Task: estimate the ωB97M-V//ωB97X-D3(BJ) result for gaseous InCl2(NiPr2) (name: dichloro(diisopropylamido)indium) (remark: the ion is at best metastable).
Answer: change in the cation's energy on relaxing from the neutral's geometry -0.60 eV

Q: What does ωB97M-V//ωB97X-D3(BJ) give for gaseous WCl5(OSiMe3) (name: pentachloro(trimethylsiloxo)tungsten) (remark: the ion is at best metastable)?
A: The change in the cation's energy on relaxing from the neutral's geometry is -1.10 eV.

Q: What does ωB97M-V//ωB97X-D3(BJ) give for gaseous P(NHMe)3 (name: tris(methylamino)phosphine)?
A: The change in the cation's energy on relaxing from the neutral's geometry is -0.82 eV.

Task: estimate the ωB97M-V//ωB97X-D3(BJ) result for gaseous Y(NEtMe)2(OH) (name: bis(ethylmethylamido)(hydroxo)yttrium).
Answer: change in the cation's energy on relaxing from the neutral's geometry (the cation is rearranged) -0.71 eV and change in the anion's energy on relaxing from the neutral's geometry -0.20 eV

Task: estimate the ωB97M-V//ωB97X-D3(BJ) result for gaseous SnF(hmds) (name: (bis(trimethylsilyl)amido)fluorotin).
Answer: change in the cation's energy on relaxing from the neutral's geometry -0.75 eV and change in the anion's energy on relaxing from the neutral's geometry -0.33 eV

Q: What does ωB97M-V//ωB97X-D3(BJ) give for gaseous RhCp(CO)(thf) (name: carbonyl(cyclopentadienyl)(tetrahydrofuran)rhodium)?
A: The change in the cation's energy on relaxing from the neutral's geometry is -0.41 eV.

Q: What does ωB97M-V//ωB97X-D3(BJ) give for gaseous Co(CO)(NO)(NMe3) (name: carbonyl(nitrosyl)(trimethylamine)cobalt) (remark: spin-contaminated)?
A: The change in the cation's energy on relaxing from the neutral's geometry is -0.29 eV.

Q: What does ωB97M-V//ωB97X-D3(BJ) give for gaseous AsH2(hmds) (name: (bis(trimethylsilyl)amino)arsine)?
A: The change in the cation's energy on relaxing from the neutral's geometry is -0.82 eV.

Q: What does ωB97M-V//ωB97X-D3(BJ) give for gaseous BMe2(dmae) (name: (2-dimethylaminoethoxy)dimethylborane)?
A: The change in the cation's energy on relaxing from the neutral's geometry (the cation is in loosely held pieces) is -0.78 eV.

Task: estimate the ωB97M-V//ωB97X-D3(BJ) result for gaseous SiCl3(hfac) (name: trichloro(hexafluoroacetylacetonato)silane).
Answer: change in the cation's energy on relaxing from the neutral's geometry -0.70 eV and change in the anion's energy on relaxing from the neutral's geometry -1.41 eV

Q: What does ωB97M-V//ωB97X-D3(BJ) give for gaseous Mn(EtCp)(OH) (name: (ethylcyclopentadienyl)(hydroxo)manganese) (remark: spin-contaminated)?
A: The change in the cation's energy on relaxing from the neutral's geometry is -0.34 eV and the change in the anion's energy on relaxing from the neutral's geometry is -0.21 eV.